Computed values

We ran r²SCAN with spin–orbit coupling on K3GaF6 in P21/c and found that its spin-splitting energy ΔE (VB) is 0.00 meV, its α (VB spin splitting) is 0.00 eV Å, its energy separation of the spin-split conduction bands is 0.00 meV and its conduction band spin splitting parameter α_c is 0.00 eV Å.

We ran r²SCAN on Cs2C3HO3N3·2H2O in No. 44 and found that its minimum O–H interatomic distance is 0.98 Å, its minimum N–H interatomic distance is 1.02 Å, its minimum C–O interatomic distance is 1.26 Å, its minimum C–N interatomic distance is 1.33 Å and its minimum Cs–O interatomic distance is 3.20 Å.

We ran r²SCAN+rVV10 on Cs2Ag2PaSe4 in C2/m and found that its m*_DOS (electrons) is 5.5 m0, its effective conduction band density of states (300 K) is 3.2e+20 cm⁻³, its splitting between the lowest CB and the next like-spin CB is 0.11 eV, its hole DOS effective mass is 21 m0, its VB effective density of states at 300 K is 2.4e+21 cm⁻³ and its E(VB) − E(VB−1) in the spin channel of the valence-band maximum is 0.83 eV.

When Cu2NiPt in No. 12 is calculated with r²SCAN, the average atomic basin volume of nickel from Bader analysis is 10.7 Å³, the average atomic basin volume of platinum from Bader analysis is 16.7 Å³ and the average atomic basin volume of copper from Bader analysis is 10.8 Å³.

We ran r²SCAN on Al16Ir7Mg6 in No. 225 and found that its C11 is 204 GPa, its C12 is 108 GPa and its C44 is 88.0 GPa.

When TiCo3H in Pm-3m is calculated with r²SCAN, the absorption cross section per unit volume of a small sphere in water from 400 to 700 nm is 7.0 μm²/μm³ and the absorption cross section per unit volume of a small sphere in water from 700 to 1350 nm is 1.6 μm²/μm³.

When B5CuO10Tm in No. 72 is calculated with r²SCAN shifted to the HSE06 gap, the index of refraction along a at a wavelength of 589 nm is 1.61, the refractive index along the b axis at 589 nm is 1.72 and the real part of the refractive index for E ∥ c at 589 nm is 1.71.

We ran r²SCAN on GaHoPd in No. 62 and found that its 4p-projected electron count per Ga site in the occupied bands is 2.3 and its occupied Ga 4p band centre relative to E_F is -2.53 eV.